{"compound": "an O vacancy near the interface of SiO2 on the polar faces of 4H-SiC", "system": "3.1 Å into the amorphous SiO2 from interface 1, the Si face, (0001), of 4H-SiC against SiO2, at a site bonded to 2 Si", "method": "DFT-HSE06", "remark": "one site in one model; a metastable level; this method missed its lab check", "Et − Ev (+2/+1), 4H-SiC [eV]": 1.15, "energy of the 4H-SiC CBM above the +2/+1 transition level [eV]": 1.98, "Et − Ev (+2/+1), a-SiO₂ [eV]": 3.45, "(+2/+1) charge transition level below the CBM of amorphous SiO₂ [eV]": 4.02, "Et − Ev (+1/0), 4H-SiC [eV]": 0.11, "energy of the 4H-SiC CBM above the +1/0 transition level [eV]": 3.03}